Formula, Symmetry, Method, Remark, Energy relative to the P42/mnm phase [meV atom⁻¹]
Zr₂N, I4₁/amd, SevenNet-0 (machine-learned potential), -, 4.68
wurtzite BeO, -, TPSS, doubtful: it includes the strain energy of another functional's geometry, -19.85